Computed values

| Formula | System | Method | Remark | Result |
|---|---|---|---|---|
| otherwise clean silicon (001)-(2×1) surface | reaction Al(CH3)2* → AlCH3* + CH3* (decomposition of an adsorbed fragment; the group's CH3 moves to a surface Si atom that is three or more bonds from its site, and its Al atom bonds to a surface Si atom that is two bonds from its site) at the two atoms of one dimer (Si-Al(CH3)2 and Si-CH3), lateral cell area of 2.36 nm² | HSE06-D3(BJ)//r2SCAN+rVV10 | r2SCAN+rVV10 missed its lab check on barriers; a state with two lone dangling bonds may have a lower, spin-polarized form; the surface rearranged as it relaxed | activation barrier (from the start of the path) 0.34 eV; reverse barrier 1.38 eV; overall barrier (largest rise from any state to a later one) 0.41 eV |
| decomposition of surface-bound Co(CH₂CHCH₂)(CO) to surface-bound Co(CH₂CHCH₂) and CO on silicon-terminated CoSi₂(111) | - | rev-vdW-DF2 | - | Co-C distance in the transition state (breaking bond) 2.78 Å; magnitude of the transition state's imaginary frequency (rigid slab) 150 cm-1; net Bader charge on the adsorbate in the transition state -0.77 e; zero-point correction to the forward barrier -0.02 eV |
| zinc-blende gallium arsenide | carbon at an interstitial site | HSE | a lower state may be missing; spin-orbit coupling matters here, and is left out; this method missed its lab check | transition level above valence band (+1/0) 0.55 eV; transition level below conduction band (+1/0) 0.80 eV; transition level above valence band (0/-1) 1.05 eV; transition level below conduction band (0/-1) 0.31 eV |
| amorphous HfO₂ with 6.7 OH/nm² | reaction O-H* + HfCp(OMe)3 → O-Hf(C5H5)(OMe)2* + MeOH (HfCp(OMe)3 = (cyclopentadienyl)trimethoxohafnium) at a full inhibitor layer of bis(dimethylamino)dimethylsilane (bound by SiMe2(NMe2)2 + H* → SiC4H12N* + C2H7N; 1.7 per nm²), A = 1.19 nm², P = 10 Pa | transition-state theory on rev-vdW-DF2//r2SCAN+rVV10 | not checked against measurements; from a constrained structure, not a true saddle; includes a rearrangement of the surface; one patch of a glass that a learned potential made; the top may be a constrained point on the way into the layer; with estimated vibrations | log10 of the net rate per site in s⁻¹, ignoring competing reactions (150 °C) -11.0; log10 of the net rate per site in s⁻¹, ignoring competing reactions (250 °C) -10.4; log10 of the net rate per site in s⁻¹, ignoring competing reactions (350 °C) -9.9 |
| aqueous [Ti(C2O4)(OH)3(H2O)]⁻ | distorted octahedral, singlet, ligand bound by 2 carboxyl O; ligand, in any protonation state: oxalate | B3LYP-D4/C-PCM with no outer waters | - | shortest bond length from Ti to the ligand's carboxyl O 2.068 Å; longest bond length from Ti to the ligand's carboxyl O 2.078 Å; shortest bond length from Ti to hydroxide 1.841 Å; longest bond length from Ti to hydroxide 1.849 Å; bond length from Ti to water 2.314 Å |
| gas-phase dissociation TaMeCl⁻ → TaMe⁻ + Cl | - | ωB97M-V//ωB97X-D3(BJ) | not checked against measurements; a ground state's spin is unsure | dissociation energy at 0 K 5.52 eV |
| an O vacancy in amorphous InGaZnO4 of low density (5.24 g/cm³) | 168-atom sample no. 3 | HSE06 (relaxed in HSE06) + transition-state theory with r2SCAN prefactors | a learned potential made the glass; not checked against measurements; corrected for the glass's own relaxation | log10 of the defect's diffusivity in cm²/s (charge +2, at 100 °C) -23.5; log10 of the defect's diffusivity in cm²/s (charge +2, at 200 °C) -18.3; log10 of the defect's diffusivity in cm²/s (charge +2, at 300 °C) -14.9; log10 of the defect's diffusivity in cm²/s (charge +2, at 400 °C) -12.6 |
| reaction Mo((CH3)3CNH)N* → Mo((CH3)3CN)N* + H* on Mo/N-terminated β-Mo2N(001) | - | harmonic transition-state theory on rev-vdW-DF2 | this method missed its lab check on barriers; the program warned about an electronic state | log10 of the backward rate constant in s⁻¹ (300 °C, per site at unit coverages) 2.2 |
| aqueous cleavage of the Si-O bond of SiF3-OSO2OH (a cluster model of SiO2 in sulfuric acid) by H3PO4 | 3 additional explicit H₂O, etchant at 1 mol L⁻¹, associative reaction path | ωB97M-V/C-PCM//B3LYP-D4 | this method missed its lab check; the change with temperature is unreliable | log10 of the Eyring rate per bond in s⁻¹ (80 °C, 1 mol/L of etchant) 7.2; log10 of the Eyring rate per bond in s⁻¹ (160 °C, 1 mol/L of etchant) 8.4 |
| bond-breaking step that turns adsorbed Ti(NH₂)F₃ into adsorbed Ti(NH)F₃ plus hydrogen adatom on N/Ti-terminated TiN(100) | - | optB88-vdW//rev-vdW-DF2 | the same calculation in rev-vdW-DF2 missed its lab check | activation barrier from the adsorbed reactant 1.44 eV |
| amorphous Ga-Zn oxide (Ga:Zn = 1:5) | O atom (bonded to 1 Ga and 3 Zn at 1.89 to 2.08 Å), defect-free, quenched sample 2 | HSE06 on r2SCAN geometries | such values missed their lab check; a learned potential made the glass | quadrupole coupling C_Q of ¹⁷O -2.30 MHz |
| gas-phase dissociative electron attachment e⁻ + Si(OtBu) → Si⁻ + OtBu | - | CCSD(T)//ωB97X-D3(BJ) | not checked against measurements | thermochemical threshold energy at 0 K 3.22 eV |